Simulation summary

optB88-vdW//rev-vdW-DF2 predicts that CH$_3$CH$_2$OH(ads) → CH$_2$CH$_2$OH(ads) + H(ads) on acetylacetonate-covered Rh(111) (1.9 ligands/nm²) (1.57 nm² cell, acac: acetylacetonate) (remark: the same calculation in rev-vdW-DF2 missed its lab check on clean surfaces' barriers; any barrier to entering the layer is left out) has a transition-state level on the energy profile, with the gas-phase reactant as zero of -0.18 eV.
optB88-vdW//rev-vdW-DF2 gives the reaction Ru(cymene)(tmm)* → Ru(cyclo[C(C(CH3)2)CHCHC(CH3)CHCH])(tmm)* + H* on Ru(0001) precovered with 7.5 CO per nm² (1.59 nm² cell, cymene: p-cymene, tmm: trimethylenemethane) (remark: the same calculation in rev-vdW-DF2 missed its lab check on clean surfaces' barriers; the barrier may be far too high, as the path may not begin at the reactant's lowest pose; any barrier to entering the layer is left out) a transition-state level on the energy profile, with the gas-phase reactant as zero of -0.74 eV.
r2SCAN+rVV10//rev-vdW-DF2 gives the bond-breaking step IrCl3* → IrCl2* + Cl* on zinc-precovered iridium (111), 15.5 Zn nm⁻² (surface cell area 1.03 nm²) (remark: the same calculation in rev-vdW-DF2 missed its lab check on clean surfaces' barriers) a transition-state level on the energy profile, with the gas-phase reactant as zero of -4.04 eV and a TS energy shift, covered minus clean surface, gas-referenced of 0.62 eV.
RPBE//rev-vdW-DF2 gives breakdown of HCOOH* into HCO* and OH* on an Mo(321) surface carrying a preadsorbed F layer of 10.8 atoms per nm² (1.11 nm² of surface per periodic cell) (remark: any barrier to entering the layer is left out) a transition-state level on the energy profile, with the gas-phase reactant as zero of 1.26 eV.